At the rev-vdW-DF2 level, trigonal Y2CI2 [P-3m1, no. 164] shows a formation enthalpy of -1.26 eV/atom. At the HSE06 level, tetragonal FeSi5 [I4/mcm, no. 140] shows a formation enthalpy of 0.32 eV/atom. According to PBEsol, Y5ScZn6 [Immm] has a formation enthalpy of -0.35 eV/atom. At the PET-MAD-S 1.6 (machine-learned potential) level, cubic Zr2PdZn [Fm-3m, no. 225] shows a formation enthalpy of -0.41 eV/atom. According to LDA, tetragonal VCrIr6 [P4/mmm, no. 123] has a formation enthalpy of -0.33 eV/atom. At the LDA level, rhombohedral AsTe2 [R-3m, no. 166] shows a formation enthalpy of 0.06 eV/atom. At the PET-OMat-S (machine-learned potential) level, tetragonal Ag7Pd2 [I4/mmm, no. 139] shows a formation enthalpy of -0.04 eV/atom. At the r2SCAN level, orthorhombic Sn2Ge3Se5 [Immm, no. 71] shows a formation enthalpy of -0.23 eV/atom. At the rev-vdW-DF2 level, hexagonal indium zinc sulfide [P-3m1, no. 164] shows a formation enthalpy of -0.67 eV/atom. At the r2SCAN level, UPSe [P4/nmm] shows a formation enthalpy of -1.31 eV/atom. According to PBEsol+D3, ZnAsP [I212121] (remark: doubtful: it includes the strain energy of another functional's geometry) has a formation enthalpy of -0.09 eV/atom. At the optB88-vdW level, rhombohedral Ge3Bi2Te6 [R-3m, no. 166] (remark: doubtful: it includes the strain energy of another functional's geometry) shows a formation enthalpy of -0.15 eV/atom. Experiment gives it a formation enthalpy of -234 kJ/mol, or -0.22 eV/atom. At the AM05 level, orthorhombic Hf2NbNi4Ge4 [Immm, no. 71] (remark: doubtful: it includes the strain energy of another functional's geometry) shows a formation enthalpy of -0.65 eV/atom. According to PBEsol, cubic Ba2CoNbO6 [Fm-3m, no. 225] has a formation enthalpy of -2.56 eV/atom. According to TM, SrCoCdGa2 [P4/mmm] has a formation enthalpy of -0.21 eV/atom. At the r2SCAN+rVV10 level, tetragonal Ca3AsClBr2 [P4/mmm, no. 123] (remark: doubtful: it includes the strain energy of another functional's geometry) shows a formation enthalpy of -2.22 eV/atom.